Calculated properties

r2SCAN+rVV10 gives (dimethylamino)dimethyl(octyl)silane adsorbed on pristine (100) surface of TiN (A = 1.78 nm² per cell) (remark: crowded by its periodic images) a shortest distance from the molecule's N to the surface's Ti of 2.55 Å, an elongation of the molecule's most stretched Si-N bond on adsorption of 4 % and a net Bader charge of the adsorbed molecule of -0.13 e.